CaPbBr₄ in P2₁2₁2, no. 18 was studied in optB86b-vdW, where its magnetization M equals 0.0 μ_B/atom.